## vapor-phase conversion of ZrH₃Cl and SiH₄ into ZrH₄ and SiH₃Cl by exchange of ligands
ωB97X-D3(BJ) results
newly formed Zr–H bond distance in product 1: 1.85 Å
Mayer bond order of the new Zr-H bond in the first product: 0.96
Zr Hirshfeld charge (first product): 0.73 e
Si-Cl distance (new bond, second product): 2.05 Å
Si–Cl Mayer bond order in the second product (new bond): 1.13
Hirshfeld charge on Si in the second product: 0.34 e